Calculated properties

crystal & system & method & remark & quadrupole coupling C_Q of ¹⁷O [MHz] \\
\hline
a-InGaZnO$_{4}$ (low density, 4.75 g/cc) & O atom (bonded to 1 In, 1 Ga and 2 Zn; 3.84 Å from the defect) at interstitial H (charge +1; as a hydroxyl; nearest metals Ga at 2.5 Å, In at 2.8 Å, In at 2.9 Å, In at 3.0 Å and In at 3.0 Å) & LAK on r2SCAN geometries & such values missed their lab check; a learned potential made the glass; includes a lasting rearrangement of the glass; the sign means little, as η is near 1 & 2.26 \\